Computed values

## Cs2KFeOF5 (I4mm)
r2SCAN+U results
in-plane electron effective mass m*_ab: 13 mₑ
m_e*[001]: 2.2 mₑ

## Ag4RhSc5 (#123)
DFT (r2SCAN) results
enthalpy of formation: -0.4 eV atom⁻¹

## CaYCr2O8 (F222)
r2SCAN+U results
formation energy relative to the convex hull: 21 meV per atom
D_calc: 3.76 g/cm³

## Ga4Pb4GeS12 (#114)
DFT (r2SCAN) results
number of electrons in occupied 4s states per Ge atom: 1.2
mean energy of the filled germanium 4s states measured from the valence band edge: -9.70 eV
number of electrons in occupied 4p states per Ge atom: 2.2
number of electrons in occupied 3p states per S atom: 4.6
mean energy of the filled sulfur 3p states measured from the valence band edge: -1.93 eV

## CoH4C6O3 (P-1)
r2SCAN+rVV10 results
mean Bader effective charge Q_B of Co: 0.70 e
mean Bader effective charge Q_B of H: 0.07 e
mean Bader effective charge Q_B of C: 0.44 e
mean Bader effective charge Q_B of O: -1.21 e

## TiTl2Cl5 (#47)
r2SCAN+U+rVV10 results
energy separation to the next valence band of the same spin: 1.21 eV

## La2CuAu3 (Fmmm)
DFT (r2SCAN) results
imaginary part of the interband dielectric function at 3 eV: 6.1
imaginary part of the interband dielectric function at 5 eV: 6.3

## TcEuSrH6 (#216)
DFT (r2SCAN) results
number of electrons in occupied 5d states per Eu atom: 1.5
mean energy of the filled europium 5d states measured from the valence band edge: -3.35 eV
number of electrons in occupied 4f states per Eu atom: 6.7
mean energy of the filled europium 4f states measured from the valence band edge: -0.26 eV
number of electrons in occupied 4d states per Tc atom: 6.4
mean energy of the filled technetium 4d states measured from the valence band edge: -1.70 eV

## MgCr2Sb2P4O16 (#2)
r2SCAN+U results
slope of E_g versus pressure: -41.5 meV/GPa
theoretical band-gap deformation potential dE_g/d ln V: 2.19 eV
theoretical volume deformation potential of the minimum direct band gap: 2.05 eV
volume scaling exponent of the magnetic moment: 0.04
modulus of hydrostatic compression: 52.8 GPa

## NiCo8Si4B2 (#121)
DFT (r2SCAN) results
number of electrons in occupied 3d states per Co atom: 7.9
occupied Co 3d band centre relative to E_F: -2.53 eV
number of electrons in occupied 3d states per Ni atom: 8.9
occupied Ni 3d band centre relative to E_F: -2.82 eV
number of electrons in occupied 3p states per Si atom: 3.0
occupied Si 3p band centre relative to E_F: -4.82 eV

## Ba3In2As4 (C2/m)
hybrid DFT (HSE06) results
theoretical minimum vertical gap between the valence and conduction bands: 0.76 eV
theoretical band gap in the presence of spin-orbit coupling: 0.48 eV

## Rh3GaNa4S8 (#166)
DFT (r2SCAN) results
electron density-of-states effective mass: 1.1 mₑ
N_C (300 K): 3e+19 cm^-3
spacing of the two lowest CBs: 0.09 eV
hole effective mass m_h*: 1.6 mₑ
hole density-of-states effective mass: 3.8 mₑ
valence-band effective DOS at 300 K: 1.8e+20 cm^-3

## Pt4Sr3Ge4 (#71)
DFT (r2SCAN) results
CIELAB lightness L*: 77
CIELAB a*: -3
color parameter b*: 5
colour coordinate C* (CIELAB): 6

## ordered In2Se2.5S0.5 (#12)
r2SCAN+rVV10 results
mean Bader effective charge Q_B of In: 1.26 e
mean Bader effective charge Q_B of Se: -0.78 e
mean Bader effective charge Q_B of S: -1.11 e

## Ti4VCo5 (P4/mmm)
DFT (r2SCAN) results
number of electrons in occupied 3d states per Ti atom: 2.9
occupied Ti 3d band centre relative to E_F: -2.38 eV
number of electrons in occupied 3d states per V atom: 4.0
occupied V 3d band centre relative to E_F: -1.85 eV
number of electrons in occupied 3d states per Co atom: 7.8
occupied Co 3d band centre relative to E_F: -2.62 eV

## AuPd5Mg2 (#55)
DFT (r2SCAN) results
enthalpy of formation: -0.5 eV atom⁻¹